Simulation summary

| Formula | Symmetry | Theory | Result |
|---|---|---|---|
| InTiZrN | P-3m1 | r2SCAN meta-GGA | elastic constant C11 270 GPa; elastic constant C12 82.2 GPa; elastic constant C13 79.5 GPa; elastic constant C33 265 GPa; elastic constant C44 94.3 GPa; elastic constant C14 -8.3 GPa |
| La3AsS2 | Immm | r²SCAN+rVV10 | elastic constant C44 27.9 GPa; elastic constant C55 85.3 GPa; elastic constant C66 28.9 GPa |
| antipolar orthorhombic zirconia | - | r2SCAN meta-GGA | elastic constant C11 373 GPa; elastic constant C12 131 GPa; elastic constant C13 133 GPa; elastic constant C22 367 GPa; elastic constant C23 168 GPa; elastic constant C33 432 GPa |
| Sc2Hf2N3 | C2/m | r2SCAN meta-GGA | elastic constant C11 330 GPa; elastic constant C12 87.0 GPa; elastic constant C13 129 GPa; elastic constant C22 359 GPa; elastic constant C23 92.2 GPa; elastic constant C33 397 GPa |